{"formula": "Ir 6-atom cluster on α-cristobalite SiO2(101) with 4.9 Cl per square nanometre", "xc": "r2SCAN+rVV10", "remark": "this method missed its lab check; reactions weren't searched for, so a lower one may exist", "energy of a form that breaks surface bonds, relative to the lowest intact form [eV]": -3.41}